DFT results

## amine-functionalized monoclinic HfO$_2$(001) with 3.8 NH$_2$/nm² and 3.8 OH/nm², both in bridging sites, after HF adsorption at 3.8 molecules/nm², 1.05 nm² cell
r²SCAN+rVV10 results
remark: a rebuilt layer, which a real surface needn't reach; the starting surface has a lower form
mean QTAIM (Bader) atomic charge in the starting surface, surface Hf subsequently bonded to 1 added F: 2.68 e
average Bader charge on surface Hf atoms with 1 added F, after surface modification: 2.73 e
mean length of the intact back bonds to N, O before the modification (surface Hf bonded to 1 F of the added atoms): 2.130 Å
mean length of the intact back bonds to N, O after the modification (surface Hf bonded to 1 F of the added atoms): 2.143 Å